* Ba2CrO3F (P4/nmm): r2SCAN+U bulk over shear modulus 2.09, longitudinal sound speed 5.09 km/s, transverse sound speed 2.75 km/s, mean sound speed 3.07 km/s, Debye temperature 366 K, minimum lattice thermal conductivity 0.95 W/(m K)